trigonal Hg₃Se₂Te (space group P3m1) was studied in Stillinger-Weber (force field), where its VRH shear modulus G equals 16.50 GPa, its modulus of elasticity (Hill average) equals 44.37 GPa, its C11 equals 70.58 GPa, its C12 equals 36.43 GPa, its C13 equals 34.40 GPa and its C33 equals 75.53 GPa.
tetragonal Hg₂CdZnTe₄ (space group I4̄) was studied in PET-OMAD-S (machine-learned potential), where its VRH shear modulus G equals 14.18 GPa, its modulus of elasticity (Hill average) equals 38.25 GPa, its C11 equals 53.04 GPa, its C12 equals 36.90 GPa, its C13 equals 36.98 GPa and its C33 equals 52.96 GPa.